| Crystal | System | Method | Remark | IP [eV] |
|---|---|---|---|---|
| ZrSnS4 | sheet | PBE | - | 6.58 |
| BeSiCTe | ultrathin sheet | PBE | doubtful | 4.76 |
| ordered W0.5Mo0.5S2 | ultrathin sheet, +3.2% uniaxial strain along a shortest lattice vector, other dimensions held | revPBE | - | 5.64 |
| SnPbSSe | sheet, +0.75% biaxial strain in its plane | LDA | doubtful | 4.92 |
| InBiBr6 | ultrathin sheet | HSE06 | - | 7.73 |
| SnS2 | ultrathin sheet, +4% biaxial strain in its plane | HSEsol | - | 7.64 |
| ordered GeTe0.5Se0.5 | ultrathin sheet, -1% uniaxial strain along a shortest lattice vector | RPBE | doubtful | 4.16 |
| BiSbSe3 | sheet | TPSS | - | 5.65 |